{"formula": "Ba2BeP2", "sg": "Ibam", "xc": "r2SCAN", "G [GPa]": 23, "Young's modulus [GPa]": 59}
{"formula": "Zr2MnCoSi2", "sg": "P21/m", "xc": "r2SCAN", "G [GPa]": 98, "Young's modulus [GPa]": 239}
{"formula": "CuAlW2N4", "sg": "Pnnm", "xc": "r2SCAN", "G [GPa]": 162, "Young's modulus [GPa]": 412}
{"formula": "CaNi2", "sg": "P6/mmm", "xc": "r2SCAN", "G [GPa]": 38, "Young's modulus [GPa]": 98}